First-principles data

* CuRu₂O₆ (Pbcn, #60): r2SCAN+U net spin moment 0.0 Bohr magnetons per atom
* Sc₂Rh₄IrAlB₂ (P4/mbm, #127): r²SCAN net spin moment 0.0 Bohr magnetons per atom
* In2Sn3Si2 (I4/mmm): r²SCAN net spin moment 0.0 Bohr magnetons per atom
* Sr₃Y₂Si₃ (Pc, #7): r²SCAN (remark: the magnetic order is undecided) net spin moment 0.1 Bohr magnetons per atom
* NaIn₄As₃ (R3̄m, #166): r2SCAN+rVV10 net spin moment 0.0 Bohr magnetons per atom
* Co(IO₃)₄ (P2₁, #4): r2SCAN+U (remark: the magnetic order is undecided) net spin moment 0.1 Bohr magnetons per atom
* Ni₂ZrS₄ (Cm, #8): r²SCAN net spin moment 0.0 Bohr magnetons per atom
* Sc₄C₃ (I4̄3d, #220): LAK net spin moment 0.0 Bohr magnetons per atom
* MgAl2S4 (Fd-3m): r2SCANh net spin moment 0.0 Bohr magnetons per atom
* Pb₂BiInTeSe₃ (Pmmm, #47): r2SCAN+rVV10 net spin moment 0.0 Bohr magnetons per atom
* Sr₃BiMnFeSb₂O₁₂ (Cc, #9): r²SCAN net spin moment 0.0 Bohr magnetons per atom
* RbN (Immm): r²SCAN net spin moment 0.0 Bohr magnetons per atom
* NdYSc₂O₆ (P4₂mc, #105): r²SCAN (remark: 4f moments left out) net spin moment 0.0 Bohr magnetons per atom
* YSn₂TaN₄ (P3m1, #156): r2SCAN+rVV10 (remark: the magnetic order is undecided) net spin moment 0.0 Bohr magnetons per atom
* YAl₄N₅ (Pca2₁, #29): r2SCAN+rVV10 net spin moment 0.0 Bohr magnetons per atom
* CuIn₃Te₅ (Fdd2, #43): r2SCAN+rVV10 net spin moment 0.0 Bohr magnetons per atom
* Sc₂Si (P4/nmm, #129): r²SCAN net spin moment 0.0 Bohr magnetons per atom
* C14 Laves phase NbFe₂: r²SCAN net spin moment 1.5 Bohr magnetons per atom
* fluorite-type strontium chloride: r²SCAN net spin moment 0.0 Bohr magnetons per atom
* Ca2FeO4 (Cmce): r²SCAN (remark: the magnetic order is undecided) net spin moment 0.5 Bohr magnetons per atom
* Ni₁₈GaO₃₈ (R3̄, #148): r²SCAN (remark: the magnetic order is undecided) net spin moment 0.0 Bohr magnetons per atom
* In₂HfO₅ (Pnma, #62): r²SCAN net spin moment 0.0 Bohr magnetons per atom
* HfZrSnO₆ (P4₂nm, #102): r2SCAN+rVV10 net spin moment 0.0 Bohr magnetons per atom
* Re₅Os₄B (P6₃/mmc, #194): r²SCAN net spin moment 0.0 Bohr magnetons per atom
* YCoIn₂ (C2/m, #12): r²SCAN (remark: the magnetic order is undecided) net spin moment 0.4 Bohr magnetons per atom
* CuFe₅N₄ (Cmc2₁, #36): r²SCAN net spin moment 0.0 Bohr magnetons per atom
* PtTi₄N₃ (P6₃/mmc, #194): r²SCAN net spin moment 0.0 Bohr magnetons per atom
* Y₂ZnGeO₆ (Pna2₁, #33): r²SCAN net spin moment 0.0 Bohr magnetons per atom
* CoAl₂Se₄ (P2₁/c, #14): r2SCAN+rVV10 net spin moment 0.0 Bohr magnetons per atom
* CrRuO5 (P-1): r2SCAN+rVV10 net spin moment 0.0 Bohr magnetons per atom
* BaFe₂O₃ (I4₁/amd, #141): HSE net spin moment 0.0 Bohr magnetons per atom
* full-Heusler Ti₂FeAl (Fm3̄m, #225): GGA-PBEsol net spin moment 0.0 Bohr magnetons per atom